r²SCAN gives Ca solute in OsAl [Pm-3m] (rich limits set by the pure elements or spontaneous vacancies, ignoring other compounds) (remark: this method missed its lab check; this route is in doubt) an equilibrium activation energy for diffusion by the Os vacancy mechanism, relative to its most stable site (Os-rich limit) of 3.92 eV, an equilibrium Ea for Al-vacancy-assisted diffusion from the ground-state site, Os-rich of 6.71 eV, an equilibrium Ea for Os-vacancy-assisted diffusion from the ground-state site, Al-rich of 3.04 eV and an equilibrium activation energy for diffusion by the Al vacancy mechanism, relative to its most stable site (Al-rich limit) of 9.36 eV.